Simulation summary

orthorhombic barium strontium oxide Ba$_{2}$SrO$_{3}$ (Immm), (1 3 0) surface by r²SCAN -> surface energy 0.5 J m-2
monoclinic magnesium niobium nitride MgNb$_{35}$N$_{18}$ (Cm), (2 0 $\bar{1}$) surface by r²SCAN -> surface energy 2.5 J m-2
tetragonal Ti$_{2}$CO (I4$_{1}$/amd), (1 0 0) surface by r²SCAN -> surface energy 1.5 J m-2
rhombohedral Pt$_{2}$AsP$_{3}$ (R$\bar{3}$), (11$\bar{2}$3) surface by r²SCAN+rVV10 (remark: may be polar) -> surface energy 2.0 J m-2